{"compound": "Si2CGe", "space_group": "Pmn2_1", "system": "(001)-plane biaxial strain: +0.75%", "method": "PET-MAD-S 1.6 (machine-learned potential)", "strain energy [meV/atom]": 1.578, "mean in-plane stress (negative in compression) [GPa]": 2.242}